{"formula": "Ti2Cr3Mo", "sg": "R-3m", "xc": "HSE06 hybrid DFT", "bulk modulus [GPa]": 221}
{"formula": "Lu3InC6N12", "sg": "R3", "xc": "HSE06 hybrid DFT", "bulk modulus [GPa]": 84}
{"formula": "Ba2PdAgC", "sg": "P4/mmm", "xc": "MACE-MPA-0 (machine-learned potential)", "bulk modulus [GPa]": 41}
{"formula": "NbTa₂W₃", "sg": "#38", "xc": "PET-MAD-S 1.6 (machine-learned potential)", "bulk modulus [GPa]": 176}
{"formula": "CdInPSe", "sg": "R3m", "xc": "DFT (PBEsol)", "bulk modulus [GPa]": 60}
{"formula": "Ti₃IrRh₂", "sg": "#123", "xc": "PET-OMat-S (machine-learned potential)", "bulk modulus [GPa]": 194}
{"formula": "TaW₅", "sg": "#65", "xc": "PET-OMat-S (machine-learned potential)", "bulk modulus [GPa]": 277}
{"formula": "YScCS", "sg": "#187", "xc": "HSE06 hybrid DFT", "bulk modulus [GPa]": 122}
{"formula": "CsMgCuSe₂", "sg": "#67", "xc": "DFT (PBEsol)", "bulk modulus [GPa]": 22}
{"formula": "Sc₆YGaO₁₂", "sg": "#148", "xc": "SevenNet-l3i5+D3(BJ) (machine-learned potential)", "bulk modulus [GPa]": 175}
{"formula": "Sc4Sb2AsTe", "sg": "Cmmm", "xc": "HSE06 hybrid DFT", "bulk modulus [GPa]": 76}
{"formula": "Nb₄ZnAlN₂", "sg": "#187", "xc": "DFT (PBEsol)", "bulk modulus [GPa]": 179}
{"formula": "Hg₄SSe₃", "sg": "#6", "xc": "Stillinger-Weber (force field)", "bulk modulus [GPa]": 55}
{"formula": "BaEu₅Ca₂Mg₄", "sg": "#139", "xc": "DFT (PBEsol)", "bulk modulus [GPa]": 20}
{"formula": "BaLaNi₂P₂", "sg": "#164", "xc": "SevenNet-l3i5 (machine-learned potential)", "bulk modulus [GPa]": 95}
{"formula": "FeRhPt₄", "sg": "#38", "xc": "MACE-MPA-0 (machine-learned potential)", "bulk modulus [GPa]": 227}
{"formula": "Rh6Cu3Sn2Si", "sg": "Immm", "xc": "PET-OMat-S (machine-learned potential)", "bulk modulus [GPa]": 187}
{"formula": "In3AsSb2", "sg": "P3m1", "xc": "DFT (PBEsol)", "bulk modulus [GPa]": 46}
{"formula": "V2TaNbC4", "sg": "Pmm2", "xc": "DFT (PBEsol)", "bulk modulus [GPa]": 321}
{"formula": "LiAgGa₂S₄", "sg": "#82", "xc": "PET-MAD-S 1.6 (machine-learned potential)", "bulk modulus [GPa]": 53}
{"formula": "Sr2Ir2GaSi", "sg": "P4mm", "xc": "DFT (PBEsol)", "bulk modulus [GPa]": 51}
{"formula": "SrAgZnGa₂", "sg": "#119", "xc": "DFT (PBEsol)", "bulk modulus [GPa]": 62}
{"formula": "MgHg₄STe₄", "sg": "#44", "xc": "PET-OMat-S (machine-learned potential)", "bulk modulus [GPa]": 35}
{"formula": "Cd4SSeTe2", "sg": "I-42m", "xc": "Stillinger-Weber (force field)", "bulk modulus [GPa]": 48}